Simulation summary

- hydroxylated monoclinic HfO2(-111) slab carrying 2.3 terminal OH groups, 2.3 bridging OH groups and 2.3 H2O molecules per square nanometer of surface, Mo atom (bonded to 6 F, and to 2 O of the surface) of intact adsorbed MoF6, coverage 0.76 per nm²: r2SCAN on r2SCAN+rVV10 geometries (remark: a bond of the surface opens; less sure, as electrons probably drifted into a level that the hole pulls down) net Bader charge of the core-ionized molybdenum atom, core-hole charge included 2.70 e, screening electrons gained by the adsorbate with the core hole (Bader count, which overstates charge transfer) 0.82